ScBi<sub>2</sub>S<sub>4</sub>Cl (C2/m)
functional: LDA
remark: doubtful: it includes the strain energy of another functional's geometry
energy of formation: -1.2 eV per atom

W2Mo3Se10 (Cm)
functional: r2SCAN+D3(BJ)
energy of formation: -0.7 eV per atom

Tl4Cr2F2ICl5 (C2/m)
functional: PBEsol
energy of formation: -1.2 eV per atom

KNaZnO<sub>2</sub> (C2/c)
functional: SCAN+rVV10
remark: doubtful: it includes the strain energy of another functional's geometry
energy of formation: -1.6 eV per atom

GaO (Immm)
functional: r2SCAN+D3(BJ)
energy of formation: -1.7 eV per atom

Cs<sub>7</sub>NaTe<sub>8</sub> (Cm)
functional: SG4
energy of formation: -0.8 eV per atom

Zr3CoNi2Al3 (P-62m)
functional: PET-OMat-S (machine-learned potential)
energy of formation: -0.6 eV per atom

NbO<sub>2</sub>I (Pnma), 2D sheet, layer number N = 1
functional: HSE06+D3(BJ)
remark: doubtful: it includes the strain energy of another functional's geometry
energy of formation: -2.2 eV per atom